DFT results

Crystal; Theory; Initial-state Bi-C bond length for the ligand that is lost [Å]; Total bond order to the leaving ligand (Wiberg-Mayer analysis); Relaxed force constant of the breaking bond [N/m]; Q_Bader(L), L = leaving ligand, reactant geometry [e]; Vertical bond dissociation energy, electronic energy only [kJ/mol]
gas-phase reaction BiMe2(tBu) → BiMe2 + tBu; PBE0-D3(BJ); 2.299; 0.86; 154; -0.27; 219
gas-phase reaction BiEtCl2 → BiCl2 + Et; PBE0-D3(BJ); 2.247; 0.92; 173; -0.23; 245
the gas-phase reaction Bi(CF3)Cl2 → BiCl2 + CF3; PBE0-D3(BJ); 2.325; 0.78; 160; -0.38; 207
gas-phase reaction Bi(CF3)3 → Bi(CF3)2 + CF3; PBE0-D3(BJ); 2.316; 0.83; 164; -0.36; 215
gas-phase reaction BiH2(iBu) → BiH2 + iBu; PBE0-D3(BJ); 2.279; 0.94; 163; -0.25; 239